Computed values

Compound	System	Theory	Remark	Result
decomposition step of surface-bound cyclic CCH(O)CH2CH2CCHCH2CH2 to cyclic CCH(O)CH2CH2CCHCH2CH plus adsorbed H on Ru(0001)	-	optB88-vdW//rev-vdW-DF2	not checked against measurements	ΔEr (each adsorbed species calculated separately) -0.25 eV
bare Mo(110)	reaction Mo(CO)6 → Mo(CO)5* + CO* at a full inhibitor layer of methanethiol (bound by MeSH → CH3S* + ½ H2; 7.8 per nm²), less one molecule per cell,, 1.54 nm² cell	r²SCAN+rVV10	not checked against measurements; other bonds change too; the inhibitors move aside, over an unknown barrier	E(adsorbed products) − E(separated reactants) -0.49 eV
non-crystalline SiO2 with 4.1 surface OH groups per square nanometer	reaction O-[C3H9Si]* + Ru(acac)2(CO)2 → O-Ru(acac)(CO)2* + [C3H9Si]acac (Ru(acac)2(CO)2 = bis(acetylacetonato)dicarbonylruthenium) at a full inhibitor layer of (dimethylamino)trimethylsilane (bound by SiMe3(NMe2) + H* → SiC3H9* + C2H7N; 2.8 per nm²), less one molecule per cell,, simulation cell cross-section 1.45 nm²	r²SCAN+rVV10	not checked against measurements; one patch of a glass that a learned potential made; the slab has a lower form	E(adsorbed products) − E(separated reactants) 1.63 eV; overall energy change of reaction from isolated reactants to isolated products 1.70 eV